Computed values

gas-phase reaction BCl3(py) → BCl3 + pyridine, py: pyridine; ωB97M-V//PBE0-D3(BJ) (remark: this method missed its lab check); enthalpy of bond dissociation at 298 K 111.8 kJ mol⁻¹; Gibbs free energy of reaction at 298 K and 1 bar 62 kJ mol⁻¹; Gibbs free energy of reaction at 500 K and 1 bar 27 kJ mol⁻¹; Gibbs free energy of reaction at 700 K and 1 bar -6 kJ mol⁻¹
the gas-phase dissociative electron attachment e⁻ + SnH2(CO) → SnH(CO)⁻ + H; B2GP-PLYP-D3(BJ)//ωB97X-D3(BJ) (remark: not checked against measurements); thermodynamic threshold energy at 0 K 1.24 eV
IGZO (space group P2/m), V(Ga)–Al(Ga) pair, Ga and Zn ordered in rows, charge -3, atom: Ga with 5 O at 1.87 to 2.02 Å, 3.0 Å from the defect; PBEsol ΔSCF on r²SCAN geometries (remark: such values missed their lab check, which had only other elements); Ga 2p core-level shift relative to the perfect crystal -1.31 eV
WOCl4* + SiCl3* -> WOCl3* + SiCl4* on Si-terminated tetragonal WSi2 (112); harmonic transition-state theory on RPBE//rev-vdW-DF2 (remark: the surface itself rearranges; a lower path, on which other bonds change too, may exist; the barrier may be far too high, as the path may not begin at the reactant's lowest pose; further bonds break past the saddle); log10 of the reverse rate constant in s⁻¹ at 300 °C, per site at unit coverages -10.0